Computed values

[AM05] Ti2TaNi2Al5 (space group P4/mbm), (101) surface, 7.1 Å film (remark: doubtful: it includes the strain energy of another functional's geometry): E_surf = 2.5 J/m^2
[r2SCAN-L] rhombohedral MgSnSi2O6 (space group R3) (remark: doubtful): electron effective mass m* = 1.43 m₀